| formula | space group | system | theory | remark | result | experiment |
|---|---|---|---|---|---|---|
| rhombohedral indium(II) telluride | R-3m, rhombohedral | - | optB86b-vdW | doubtful: the gap is so narrow that the bands may be inverted | mean electron mass 0.05 electron masses | InTe (tetragonal, I4/mcm): electron mass 0.09 m_e |
| AtBr2Cl | Cmc21 | - | optB88-vdW | - | hole mass (harmonic mean over directions) 1.407 m_e | - |
| NiCuZnAl | F-43m | (110) surface, 6.1 Å film | r2SCAN | - | mean distance to the nearest neighbour 2.462 Å; distance between the film's outermost nuclei 4.260 Å; shortest distance between two atoms 2.401 Å | - |
| tetragonal Pb3Sn2S4Se | I4mm, tetragonal | antimony incorporated on the tin sublattice (next to 2 S and 4 Se), 1/10 substitution | r2SCAN | - | lattice constant a 4.206 Å; lattice constant c 30.15 Å; mean distance from the doped site to its 6 nearest neighbours 2.913 Å; change in volume per atom -0.248 % | - |
| orthorhombic RuIr5(100) slab | Cmmm, orthorhombic | slab thickness = 3.8 Å | r2SCAN+SOC | doubtful: it includes the strain energy of another functional's geometry | surface energy 3.14 J/m² | - |
| Si2Se | - | neutral selenium antisite on the silicon site (next to 2 Se and 2 Si) in a sheet, 24-atom supercell | LDA | doubtful | ionization potential 4.73 eV | - |
| tetragonal Rh4PdAl5 | P4/mmm, tetragonal | neutral palladium monovacancy, supercell size: 40 atoms, reference: pure elements | rVV10 | doubtful: it includes the strain energy of another functional's geometry | defect formation energy 1.43 eV | - |
| diamond (carbon) | - | substitutional nickel atom, 1/54 substitution | mBJ | doubtful | net spin moment of the cell 2 μB; largest spin moment on one atom 1.032 μB | - |
| tetragonal Ni5SnSe2 | I4/mmm, tetragonal | nanosheet, 1-layer | TM | doubtful: it includes the strain energy of another functional's geometry | energy of formation -0.29 eV per atom | - |
| monoclinic MgAl2Se3S | Cm, monoclinic | - | SCAN | doubtful | hole mass (harmonic mean over directions) 0.782 m_e | - |
| tetragonal GdCu2Si2(100) slab | I4/mmm, tetragonal | slab thickness = 4.0 Å | PBEsol | - | work function 4.05 eV | - |
| orthorhombic Mn8FeCoPt6 | Fmmm, orthorhombic | - | PBEsol+DMFT | not the ground state | largest lasting moment of a d shell in the paramagnet 3.797 μB; largest instantaneous moment of a d shell 3.916 μB | - |
| SrCa3Ge2 | Pmc21 | - | HSE06 | - | calculated band gap 0.84 eV | - |
| orthorhombic NbWNi2Ge2 | Pmn21, orthorhombic | - | r2SCAN-L | doubtful: it includes the strain energy of another functional's geometry | energy of formation -0.23 eV per atom | - |
| trigonal LaNiO6I(11-20) slab | P312, trigonal | slab thickness = 5.2 Å | HSE06 | - | surface energy 1.27 J/m² | - |
| trigonal Sr3TaGa2O9 | P-3m1, trigonal | germanium incorporated on the gallium sublattice, 1/4 substitution | HSE06 | - | substitution energy -2.21 eV | - |
| tetragonal V4Pt5Au(110) slab | P4/mmm, tetragonal | slab thickness = 5.7 Å | PBEsol | - | surface energy 2.63 J/m² | - |
| monoclinic Pb2FeBiO6(010) slab | C2/m, monoclinic | slab thickness = 8.5 Å | r2SCAN+rVV10 | not the ground state | net moment 0.37 μB per atom | - |
| monoclinic K8Sc4In4PO15 | Cm, monoclinic | - | MS-B86bl | - | largest spin moment on one atom 0.321 μB | - |
| tetragonal CaPt3P | I4mm, tetragonal | neutral phosphorus self-interstitial, 25-atom supercell | TM | - | density of states within about 0.4 eV of the Fermi level 0.444 states/eV per atom | - |
| orthorhombic Rh2Ni3(001) slab | Immm, orthorhombic | slab thickness = 12.8 Å | HSE12s | doubtful: the cells may be in different spin or electronic states, so their differences needn't come from the stated change | work function 4.17 eV | - |
| tetragonal CaScAu4 | P4/mmm, tetragonal | - | HISS | - | density of states within about 0.2 eV of the Fermi level 0.382 states/eV per atom | - |
| 4Hb-tantalum disulphide | P63/mmc, hexagonal | - | N12 | - | density of states within about 0.4 eV of the Fermi level 0.522 states/eV per atom | - |
| CdZnO2 | Pna21 | - | r2SCAN+rVV10 | - | volume 13.7 Å³ per atom | - |
| orthorhombic Zr3AlC | Cmcm, orthorhombic | sodium incorporated on the zirconium sublattice (15-fold site), 1/18 substitution | r2SCAN+SOC | doubtful: it includes the strain energy of another functional's geometry | substitution energy 3.19 eV | - |
| rhombohedral Mn2CrGeS6 | R3, rhombohedral | neutral interstitial lithium, supercell size: 30 atoms, reference: pure elements | r2SCAN | - | defect formation energy -1.96 eV | - |
| rhombohedral GeAs2Te4 | R-3m, rhombohedral | bromine incorporated on the tellurium sublattice (6-fold site), 1/16 substitution | r2SCAN+rVV10 | - | lattice constant a 4.105 Å; lattice constant c 40.34 Å; mean distance from the doped site to its 6 nearest neighbours 3.053 Å; change in volume per atom 0.994 % | - |
| monoclinic ordered Sc0.375Ga0.375Al0.25N | C2/m, monoclinic | oxygen incorporated on the nitrogen sublattice (site 2 of 5), 1/24 substitution | HSE06 | - | calculated widest gap near the Fermi level 2.995 eV; calculated gap between filled and empty levels 0.000 eV | - |
| rhombohedral Ga2Al3N3P2 | R3m, rhombohedral | sulfur incorporated on the phosphorus sublattice (next to 1 Al and 3 Ga), 1/8 substitution | PET-OMAD-S (machine-learned potential) | - | substitution energy -0.91 eV | - |
| tetragonal SrAu2ZnSn(100) slab | I-4m2, tetragonal | slab thickness = 4.4 Å | r2SCAN | - | density of states within about 0.2 eV of the Fermi level 0.742 states/eV per atom | - |
| tetragonal ordered Ta0.5Nb0.5C(101) slab | I41/amd, tetragonal | slab thickness = 4.0 Å | HSE06 | - | work function 3.20 eV | - |
| hexagonal Zr2S | P63/mmc, hexagonal | molybdenum incorporated on the zirconium sublattice, 1/16 substitution | PET-OMat-S (machine-learned potential) | - | substitution energy 1.75 eV | - |